DFT results

the aqueous reaction NH2OH + Hf(OH)3(OHf(OH)3) → Hf(OH)3(ONH2) + Hf(OH)4, undissociated molecules at 1 mol/L in pure water, no explicit solvent
functional: ωB97M-V/SMD//B3LYP-D4
remark: checked against only a few measurements
Gibbs energy of reaction at 25 °C: -9.8 kJ/mol
electronic energy of reaction: 1.2 kJ/mol

breakdown of N2 already adsorbed on mixed aluminum/nickel-terminated NiAl(110) into 2 adsorbed nitrogen atoms
functional: harmonic transition-state theory on optB88-vdW//rev-vdW-DF2
remark: the same calculation in rev-vdW-DF2 missed its lab check on barriers
log10 of the forward rate constant in s⁻¹ (200 °C): -7.4
log10 of the forward rate constant in s⁻¹ (300 °C): -4.1
log10 of the forward rate constant in s⁻¹ (400 °C): -1.7
log10 of the backward rate constant in s⁻¹ (300 °C, per site at unit coverages): -9.8
log10 of the reaction probability per collision from the gas (300 °C): -18.5

gas-phase ion-pair formation e⁻ + Zn(OtBu) → Zn⁺ + OtBu⁻ + e⁻
functional: CCSD(T)//ωB97X-D3(BJ)
remark: not checked against measurements
thermochemical threshold energy at 0 K: 8.98 eV

Y-doped wurtzite Ga0.75Sc0.25N with Y on 12.5% of cation sites, fully relaxed, single Ga30Sc12Y6N48 SQS
functional: r²SCAN+rVV10
density: 5.229 g/cm³
effective polar phonon frequency (perpendicular to c): 514 cm-1
effective polar phonon frequency (along c): 418 cm-1

WC-type tantalum nitride, Ir-for-Ta substitution (Ir_Ta)
functional: GGA-PBEsol
remark: a doubtful electronic state; not checked against measurements
change in formation energy at a hydrostatic volume change of -1.5%: 35 meV
change in formation energy at a hydrostatic volume change of +1.5%: -39 meV
change in formation energy at -2% biaxial strain in the (001) plane: 26 meV
change in formation energy at +2% biaxial strain in the (001) plane: -111 meV
change in formation energy at -1% strain under uniaxial stress along [100]: 10 meV
change in formation energy at +1% strain under uniaxial stress along [100]: -14 meV

β-Si3N4(0001) surface with OH and NH densities of 6.0 and 6.0 nm⁻², respectively, reaction C3H9OSi* + H* → C3H10OSi at a full inhibitor layer of (dimethylamino)trimethylsilane (bound by SiMe3(NMe2) + H* → SiC3H9* + C2H7N; 2.0 per nm²), cell footprint 1.50 nm²
functional: transition-state theory on optB88-vdW//r²SCAN+rVV10
remark: r2SCAN+rVV10 missed its lab check on layers' densities and losses; no saddle was found; the product isn't quite the equation's; the slab has a lower form
log10 of the net rate per site in s⁻¹, ignoring competing reactions (150 °C): -30.7
log10 of the net rate per site in s⁻¹, ignoring competing reactions (250 °C): -21.1
log10 of the net rate per site in s⁻¹, ignoring competing reactions (350 °C): -14.7
log10 of the net rate per site in s⁻¹, ignoring competing reactions (450 °C): -10.1

rhombohedral bismuth telluride, B interstitial (B_i), under the most favourable growth conditions for the dopant, Δμ_B = 0 eV relative to the elemental phase
functional: r²SCAN+rVV10 with HSE06 band edges
remark: a lower state may be missing; not checked against measurements
formation energy with Fermi level at valence band top (charge +3): 0.99 eV
formation energy with Fermi level at valence band top (charge +2): 1.66 eV
formation energy with Fermi level at valence band top (charge +1): 1.92 eV
formation energy with Fermi level at valence band top (charge -3): 5.60 eV
formation energy with Fermi level in mid gap: 2.25 eV

α-cristobalite SiO2(101) with 4.9 single silanols per nm², etch step (*O)Si(OH)3 + HCOOH(g) → *OH + Si(OCHO)(OH)3(g) (HCOOH breaking the last Si-O back bond; once the site has reacted with 2 H2O), 1.63 nm² cell
functional: HSE06-D3(BJ)//r²SCAN+rVV10 with a CCSD(T) cluster correction
remark: r2SCAN+rVV10 missed its lab check on barriers
activation barrier (from the adsorbed state): 1.97 eV
transition-state energy (relative to the separated reactants): 1.12 eV
reverse barrier (from the adsorbed products): 1.42 eV
overall barrier (largest rise from any state to a later one, desorption included): 1.97 eV

silicon nitride wet-etch step in which aqueous HF with acetic acid breaks the Si-N bond of the model cluster Si(NH2)2F-NHSiH3, associative mechanism, 3 additional explicit waters, preformed etchant complex at 1 mol/L
functional: LC-ωPBE-D3(BJ)/SMD//B3LYP-D4
remark: this method missed its lab check
Gibbs energy of the reactant complex relative to the separated reactants (25 °C): 4.0 kJ/mol
Gibbs energy of the first intermediate relative to the separated reactants (adduct, 25 °C): -52.5 kJ/mol
Gibbs energy of the second intermediate relative to the separated reactants (adduct, 25 °C): -56.0 kJ/mol
Gibbs energy of the third transition state relative to the separated reactants (Si-O forms, 25 °C): -33.8 kJ/mol
Gibbs energy of the third intermediate relative to the separated reactants (adduct, 25 °C): -78.0 kJ/mol
Gibbs energy of the fourth intermediate relative to the separated reactants (adduct, 25 °C): -85.6 kJ/mol

single ruthenium adatom on Mo(110) whose surface layer is a quarter Ga
functional: r²SCAN+rVV10
remark: not checked against measurements; the added element's arrangement is assumed
hopping diffusion barrier in the easiest direction: 0.970 eV
barrier for exchange with a surface atom: 0.892 eV

Ti(0001) with 0.8 Cl per nm² on its terrace, etch step *TiCl2 + *Cl → TiCl3(g) (the Ti is an adatom, and takes Cl from the terrace), 1.19 nm² cell
functional: rev-vdW-DF2//r²SCAN+rVV10
remark: not checked against measurements; its electronic state is in doubt; other bonds change too; r2SCAN+rVV10's magnetism here may be an artefact
reaction energy (to the adsorbed products, before desorption): 0.21 eV

amorphous In-Ga-Zn oxide (In:Ga:Zn = 1:1:2), Ga atom (bonded to 4 O at 1.85 to 1.94 Å), defect-free, quenched sample 1
functional: r²SCAN with semicore states
remark: such values missed their lab check; a learned potential made the glass
quadrupole coupling C_Q of ⁷¹Ga: 16.6 MHz

adsorbate-free Cu(111), Si atom (bonded to 2 N and 2 C) of intact adsorbed SiMe2(NMe2)2, adsorbate coverage of 1.14 per nm²
functional: r²SCAN ΔSCF on r²SCAN+rVV10 geometries
remark: its lab check passed, but had no case like this; the hole is probably overscreened in this small cell
core-level Si 2p3/2 binding energy (from the Fermi level, calibrated to one measured line): 101.83 eV

zinc-blende GeSi in F-43m, interstitial Ni
functional: r²SCAN
distance from the Ni atom to its nearest neighbour, Si (charge 0): 2.29 Å

capacitor at V = 0 (film: wurtzite AlN (0001), both electrodes: CoAl (001) with Co termination), idealized single-domain stack with sharp interfaces, film of 8 cation planes, its in-plane lattice imposed on CoAl (CsCl prototype)
functional: r²SCAN+rVV10
remark: not checked against measurements
out-of-plane electric field in the film (negative if it opposes the polarization): -3.6 MV/cm

aqueous Si–N cleavage of the Si(NH2)3-N(SiH3)2 cluster model of SiN_x with water as the reactant and H3PO4 as the promoter, associative attack at 1 molar etchant, with 3 more water molecules included explicitly
functional: LC-ωPBE-D3(BJ)/SMD//B3LYP-D4
remark: this method missed its lab check; probably overstates the barrier, as another protonated group would leave first; ωB97M-V's Si-N barriers are far below those from measured etch rates
Gibbs energy barrier at 25 °C (largest rise from the reactants or any minimum reached first, even off the path): 98.4 kJ/mol
log10 of the Eyring rate per bond in s⁻¹ (25 °C, 1 mol/L of etchant): -4.4

Gd–Ce co-doped polar o-phase ZrO2 (Pca2_1) with Gd on 6.25% and Ce on 3.12% of cation sites, compensated by vacancies on 1.56% of O sites, zero stress, single Zr29Gd2CeO63 SQS, homogeneous polarization switching via the tetragonal phase
functional: GGA-PBEsol
remark: the same calculation in r2SCAN+rVV10 missed its lab check; real films switch at far lower fields
intrinsic coercive field from the path's steepest slope (forward): 7.0 MV/cm
intrinsic coercive field from the path's steepest slope (backward): 4.9 MV/cm

GaAs in F-43m, As vacancy at the As core of the 30° Shockley partial, Burgers vector 1/6⟨112⟩, line along ⟨110⟩, glide plane (111), core structure: glide set, with its core atoms paired along the line, one defect per 16.0 Å of line
functional: r²SCAN
distance of its best site from the core's centre (charge -1): 1.0 Å
excess Voronoi volume of its best site in the clean core (charge -1): 5.3 %

extra O atom at an interstitial site near the amorphous HfO2/amorphous InGaZn4O7 interface, distance to interface 1 = 1.9 Å, in a-HfO2, local coordination 2 Hf + 1 O at q = +2, 4 Hf at q = -2
functional: TASK
remark: one site in one model; a metastable level in HSE06; the glass itself may hold the carrier; the same calculation in HSE06 missed its lab check
transition level above valence band of amorphous InGaZn4O7 (-1/-2): 0.46 eV

ferroelectric lithium tantalate, Zn-for-Ta substitution (Zn_Ta), atoms exchanged with reservoirs of the pure elements
functional: r²SCAN with HSE06 band edges
remark: not checked against measurements
formation energy with Fermi level in mid gap: 8.01 eV
most stable charge with Fermi level in mid gap: -3 e

carbon-doped oxide (SiCOH) with two CH3 for every three Si (amorphous Si27C18O45H54 model), reaction Si-CH3 + H2 → Si-H + CH4 of one molecule with one Si-CH3 bond, for one 1.84 Å Si–C bond selected for low product energy, attacked Si coordinated by 3 O and 1 C, leaving C by 3 H and 1 Si, at 107°, 112° and 113° to the breaking bond
functional: r²SCAN+rVV10
remark: barely checked against measurements; the glass is a bond-switching model; other bonds change too; probably about 0.2 eV too low, to judge by coupled cluster on molecules
transition-state energy (relative to the free gas and the empty glass): 2.98 eV
activation barrier (from the molecule's lowest state beside the bond): 2.97 eV

hexagonal nickel antimonide, r²SCAN geometry
functional: r²SCAN + Boltzmann transport with a constant mean free path
remark: not checked against measurements
transverse orbital magnetoresistance Δρ/ρ (averaged over three axes, with field times mean free path at 100 T nm): 0.72 %
transverse orbital magnetoresistance Δρ/ρ (averaged over three axes, with field times mean free path at 1000 T nm): 25 %
longitudinal orbital magnetoresistance Δρ/ρ (averaged over three axes, with field times mean free path at 100 T nm): 0.46 %
longitudinal orbital magnetoresistance Δρ/ρ (averaged over three axes, with field times mean free path at 1000 T nm): 9.9 %

gas-phase dissociative ionization e⁻ + nPr → C3H6⁺ + H + 2 e⁻, parent molecule: propyl radical
functional: ωB97M-V//ωB97X-D3(BJ)
remark: not checked against measurements
thermochemical threshold energy at 0 K: 10.83 eV

gas-phase ion-pair formation e⁻ + Ta(NtBu)(NEtMe) → Ta(NEtMe)⁻ + NtBu⁺ (rearranged) + e⁻
functional: PBE0-D3(BJ)//ωB97X-D3(BJ)
remark: not checked against measurements
thermochemical threshold energy at 0 K: 11.48 eV

H2O adsorbed on a free monolayer of WS2, coverage 0.72 per nm², intact
functional: RPA@PBEsol//r²SCAN+rVV10
remark: not checked against measurements
adsorption energy (negative if bound): -0.07 eV

the reaction AlH3(N(CH3)3)* → AlH3* + N(CH3)3* on Al-terminated RuAl(100) precovered with 14.9 Al per nm², 1.07 nm² cell
functional: harmonic transition-state theory on rev-vdW-DF2
remark: this method missed its lab check on clean surfaces' barriers; the barrier may be far too high, as the path may not begin at the reactant's lowest pose; the layer is metastable; only an estimate, as no saddle converged; may be too fast, as any rise to the separated fragments isn't counted
log10 of the reaction probability per collision from the gas (300 °C): 0.0

monoclinic zirconia in P21/c, No. 14, C-for-O substitution adjacent to a Cl-for-O substitution (C_O–Cl_O), charge -1, on the O site with 4 Zr at 2.15 to 2.27 Å and the O site with 3 Zr at 2.05 to 2.16 Å, atom: C with 4 Zr at 2.14 to 2.19 Å and 2 O at 2.72 to 2.76 Å, part of the defect
functional: r²SCAN
Bader charge of C (ground state): -1.79 e

free-standing rock-salt (Fm-3m) MgO(100) slab with 8 cation layers, 2×2 surface unit cell, area 35 Å², H2O adsorbed on both sides, 2 on each
functional: r²SCAN+rVV10
remark: not checked against measurements
mean cation Bader charge in cation layer 1 (counted from the surface, mean of both faces): 1.68 e
mean cation Bader charge in cation layer 2 (counted from the surface, mean of both faces): 1.67 e
mean cation Bader charge in cation layer 3 (counted from the surface, mean of both faces): 1.67 e
mean cation Bader charge in cation layer 4 (counted from the surface, mean of both faces): 1.67 e

sapphire (alumina), Ta-for-Al substitution (Ta_Al), q = +2, without phonon-carrier scattering, orientational average
functional: HSE06 (partly with r²SCAN force constants) + T-matrix and Boltzmann transport
remark: the same calculation in r2SCAN missed its lab check on dopants that give free carriers; the defect's scattering is probably a little low; may not be converged in the phonon mesh
lattice thermal conductivity at 300 K (1e17 defects/cm³): 37.3 W/(m K)
lattice thermal conductivity at 300 K (1e18 defects/cm³): 36.9 W/(m K)
lattice thermal conductivity at 300 K (1e19 defects/cm³): 34.2 W/(m K)
lattice thermal conductivity at 300 K (1e20 defects/cm³): 24.3 W/(m K)
lattice thermal conductivity at 300 K (1e21 defects/cm³): 9.95 W/(m K)

surface step SiH3OC(CF3)(CHC(CF3)(O))* → SiH2OC(CF3)(CHC(CF3)(O))* + H* on the Ir(211) surface
functional: RPBE//rev-vdW-DF2
remark: not checked against measurements; a pose with a barely broken bond is lower
reaction energy (each species adsorbed separately): -1.55 eV

EtSH adsorbed on bare Ge(100), with buckled dimers (p(2×2)), non-dissociative adsorption, θ = 0.78 nm⁻²
functional: rev-vdW-DF2//r²SCAN+rVV10
remark: the same calculation in r2SCAN+rVV10 missed its lab check
adsorption energy (negative if bound): -0.98 eV

amorphous oxide of Ga and Zn in the atomic ratio 1:2, Ga atom (bonded to 4 O at 1.81 to 1.92 Å) (the lower in coupling of 2 such), melt-quench model no. 1, without defects
functional: r²SCAN
remark: such values missed their lab check; a learned potential made the glass; the sign means little, as η is near 1
quadrupole coupling C_Q of ⁷¹Ga: -25.3 MHz
field-gradient asymmetry η: 0.99